Calculated properties

- MgLaCu in P-62m, (10-10) surface, 19.8 Å film: r2SCAN+SOC mean density of states in a window of roughly ±0.2 eV centred on EF 0.933 states/eV per atom
- AuPd2InSn2 in P-3m1, (11-20) surface, 9.1 Å film: optPBE-vdW mean density of states in a window of roughly ±0.2 eV centred on EF 0.435 states/eV per atom
- In3CuRh2La3 in P-62m, hexagonal: vdW-DF2 mean density of states in a window of roughly ±0.2 eV centred on EF 0.733 states/eV per atom
- Nb4Ta2CN5(100) in C2/m, monoclinic, t_film = 16.9 Å: LDA mean density of states in a window of roughly ±0.2 eV centred on EF 0.340 states/eV per atom